First-principles data

Rb2PdCl2FBr in Amm2 | PET-MAD-S 1.6+D3(BJ) (machine-learned potential) (remark: doubtful: the cell and its end members may not have kept one structure) | energy relative to the composition-weighted average of Rb2PdF3Br and Rb2PdCl3Br in their Amm2 forms: 12.86 meV atom⁻¹